Calculated properties

According to DD-r2SCAN, a Mo(Ga) center in hexagonal gallium nitride (μ_tot(q = +2) = 1 μB, μ_tot(q = +1) = 2 μB) has a mass-weighted atomic displacement between the relaxed +2 and +1 charge states of 1.14 amu^½ Å and a maximum displacement of any atom between the q = +2 and q = +1 geometries of 0.08 Å.